a single In adatom at a close-packed step of Ir(100) by DFT (PBEsol) (remark: the same calculation in r2SCAN+rVV10 missed its lab check on barriers) => hopping barrier on the upper terrace 0.610 eV, hopping barrier along the step's foot 0.446 eV, barrier for descending the step by a hop, from its upper edge 0.845 eV, Ehrlich-Schwoebel barrier by a hop (descent saddle less terrace saddle) 0.265 eV
individual Ag adatom at the Hf(0001) B-step with triangular microfacets by r2SCAN+rVV10 (remark: this method missed its lab check on barriers; the slab's magnetism may be an artefact) => hopping barrier on the upper terrace 0.128 eV, hopping barrier along the step's foot 0.363 eV, barrier for descending the step by a hop, from its upper edge 0.727 eV, Ehrlich-Schwoebel barrier by a hop (descent saddle less terrace saddle) 0.645 eV, barrier for descending the step by exchange, from its upper edge 0.806 eV, Ehrlich-Schwoebel barrier by exchange (descent saddle less terrace saddle) 0.724 eV